[r²SCAN with semicore states] amorphous InGaZnO_x (In/Ga/Zn molar ratio 2/1/3), Zn atom (bonded to 4 O at 1.95 to 2.02 Å), defect-free, quenched sample 4 (remark: such values missed their lab check; a learned potential made the glass): electric quadrupole interaction constant C_Q(⁶⁷Zn) = 13.4 MHz
[r²SCAN] amorphous Ga-Zn-O with Ga:Zn = 1:5, Zn atom (bonded to 4 O; to 5 O without the defect; 3.85 Å from the defect) at interstitial H (charge +1; as a hydroxyl; nearest metals Zn at 2.4 Å, Zn at 2.5 Å, Zn at 2.5 Å, Zn at 2.6 Å and Zn at 2.8 Å) (remark: such values missed their lab check; a learned potential made the glass; includes a lasting rearrangement of the glass): electric quadrupole interaction constant C_Q(⁶⁷Zn) = -15.0 MHz, quadrupole asymmetry parameter η = 0.66
[HSE06 on r²SCAN geometries] amorphous In-Zn-O with In:Zn = 1:5, Zn atom (bonded to 5 O; to 4 O without the defect; 2.57 Å from the defect) at interstitial H (charge +1; as a hydroxyl; nearest metals Zn at 2.2 Å, Zn at 2.4 Å, Zn at 2.6 Å, Zn at 2.7 Å and In at 2.8 Å) (remark: such values missed their lab check; a learned potential made the glass): electric quadrupole interaction constant C_Q(⁶⁷Zn) = -16.4 MHz
[r²SCAN] amorphous In-Zn oxide (In:Zn = 1:2), Zn atom (bonded to 5 O; to 4 O without the defect; 3.60 Å from the defect) at an O vacancy holding one H (charge +1; as H on metal; the missing O was bonded to 1 In and 3 Zn; nearest metals Zn at 1.9 Å, Zn at 1.9 Å, In at 2.4 Å, Zn at 2.8 Å and In at 3.0 Å) (remark: such values missed their lab check; a learned potential made the glass; includes a lasting rearrangement of the glass): electric quadrupole interaction constant C_Q(⁶⁷Zn) = 17.3 MHz, quadrupole asymmetry parameter η = 0.32
[HSE06 on r²SCAN geometries] amorphous Ga-Zn-O with Ga:Zn = 2:1, Zn atom (bonded to 5 O; to 4 O without the defect; 3.35 Å from the defect) at an O vacancy (charge +2; the missing O was bonded to 3 Ga; nearest metals Ga at 1.7 Å, Ga at 1.9 Å, Ga at 2.5 Å, Ga at 3.3 Å and Zn at 3.3 Å) (remark: such values missed their lab check; a learned potential made the glass; includes a lasting rearrangement of the glass): electric quadrupole interaction constant C_Q(⁶⁷Zn) = -15.1 MHz
[HSE06 on r²SCAN geometries] amorphous Ga-Zn-O with Ga:Zn = 1:1, Zn atom (neighbours O at 1.95, 2.09, 2.14 and 2.46 Å; H at 1.67 Å; nearest metal Zn at 2.88 Å; 1.67 Å from the defect) at an O vacancy holding one H (charge +1; as H on metal; the missing O was bonded to 1 Ga and 2 Zn; nearest metals Zn at 1.7 Å, Zn at 2.0 Å, Ga at 2.9 Å, Ga at 3.0 Å and Ga at 3.4 Å) (remark: such values missed their lab check; a learned potential made the glass): electric quadrupole interaction constant C_Q(⁶⁷Zn) = 16.2 MHz, quadrupole asymmetry parameter η = 0.84
[r²SCAN] amorphous In-Ga-Zn oxide (In:Ga:Zn = 5:1:3), Zn atom (bonded to 4 O; 3.15 Å from the defect) at an O vacancy holding one H (charge -1; as H on metal; the missing O was bonded to 1 In, 1 Ga and 1 Zn; nearest metals Zn at 1.5 Å, In at 2.1 Å, Ga at 2.5 Å, Zn at 3.3 Å and Zn at 3.4 Å) (remark: such values missed their lab check; a learned potential made the glass; it may ionize in a larger cell; metals trap two of the electrons, and in HSE06 such forms are almost never as stable as charge +1): electric quadrupole interaction constant C_Q(⁶⁷Zn) = 20.5 MHz, quadrupole asymmetry parameter η = 0.82
[r²SCAN with semicore states] amorphous Ga-Zn-O with Ga:Zn = 1:2, Zn atom (bonded to 4 O at 1.94 to 2.05 Å), defect-free, quenched sample 7 (remark: such values missed their lab check; a learned potential made the glass): electric quadrupole interaction constant C_Q(⁶⁷Zn) = -18.6 MHz
[r²SCAN] amorphous InGaZnO_x (In/Ga/Zn molar ratio 1/3/6), Zn atom (bonded to 4 O and 1 H; to 4 O without the defect; 1.93 Å from the defect) at interstitial H (charge -1; as H on metal; nearest metals Zn at 1.7 Å, Zn at 1.8 Å, Zn at 1.9 Å, Zn at 2.4 Å and Ga at 3.1 Å) (remark: such values missed their lab check; a learned potential made the glass; usually not the lowest form at this charge; includes a lasting rearrangement of the glass): electric quadrupole interaction constant C_Q(⁶⁷Zn) = -7.1 MHz, quadrupole asymmetry parameter η = 0.40
[LAK on r²SCAN geometries] amorphous InGaZnO_x (In/Ga/Zn molar ratio 1/2/1), Zn atom (bonded to 5 O; 3.45 Å from the defect) at interstitial H (charge -1; as H on metal; nearest metals Ga at 1.5 Å, Ga at 2.6 Å, Ga at 2.8 Å, Ga at 3.4 Å and Zn at 3.4 Å) (remark: such values missed their lab check; a learned potential made the glass; usually not the lowest form at this charge; includes a lasting rearrangement of the glass): electric quadrupole interaction constant C_Q(⁶⁷Zn) = 25.2 MHz
[LAK on r²SCAN geometries] amorphous InGaZnO_x (In/Ga/Zn molar ratio 3/1/1), Zn atom (neighbours O at 1.84, 1.93, 1.94 and 2.10 Å; nearest metal Ga at 2.89 Å; 2.39 Å from the defect) at an O vacancy (charge +2; the missing O was bonded to 1 In, 1 Ga and 1 Zn; nearest metals In at 2.1 Å, Ga at 2.1 Å, Zn at 2.4 Å, In at 3.2 Å and Ga at 3.3 Å) (remark: such values missed their lab check; a learned potential made the glass; the sign means little, as η is near 1): electric quadrupole interaction constant C_Q(⁶⁷Zn) = 29.6 MHz, quadrupole asymmetry parameter η = 0.96
[LAK on r²SCAN geometries] amorphous In-Zn oxide (In:Zn = 2:1), Zn atom (bonded to 4 O; 2.97 Å from the defect) at interstitial H (charge -1; as H on metal; nearest metals Zn at 1.7 Å, In at 1.9 Å, Zn at 2.8 Å, Zn at 3.0 Å and Zn at 3.4 Å) (remark: such values missed their lab check; a learned potential made the glass; usually not the lowest form at this charge; includes a lasting rearrangement of the glass): electric quadrupole interaction constant C_Q(⁶⁷Zn) = 21.9 MHz
[LAK on r²SCAN geometries] amorphous In-Zn-O with In:Zn = 1:3, Zn atom (neighbours O at 1.88, 1.93 and 1.94 Å; nearest metal Zn at 3.01 Å; 2.13 Å from the defect) at an O vacancy (charge +2; the missing O was bonded to 4 Zn; nearest metals Zn at 1.8 Å, Zn at 1.9 Å, Zn at 2.0 Å, Zn at 2.1 Å and Zn at 3.0 Å) (remark: such values missed their lab check; a learned potential made the glass): electric quadrupole interaction constant C_Q(⁶⁷Zn) = 51.3 MHz, quadrupole asymmetry parameter η = 0.33